We ran DFT-PBEsol on Ni<sub>2</sub>CuAl<sub>4</sub> (R3m) and found that its calculated band gap is 0.00 eV.
We ran hybrid DFT (HSE06) on the (101) surface of CaSc2Pt3 (P4/mmm) (12.4 Å film) and found that its calculated band gap is 0.00 eV.
When BaSrTiSnO6 (F-43m) is calculated with hybrid DFT (HSE06), the calculated band gap is 4.67 eV.
We ran hybrid DFT (HSE06) on a (010) slab of Nb<sub>5</sub>V (C2/m) (20.4 Å film) and found that its calculated band gap is 0.00 eV.